Computed values

| Compound | Space group | Case | Functional | Cell parameter a [Å] | c lattice constant [Å] | Average distance from the dopant site to its 4 nearest neighbors [Å] | Relative change in volume per atom [%] |
|---|---|---|---|---|---|---|---|
| delafossite copper aluminum dioxide | R-3m | Br incorporated on the O sublattice, 1 in 14 | r2SCAN meta-GGA | 2.889 | 17.54 | 2.614 | 6.876 |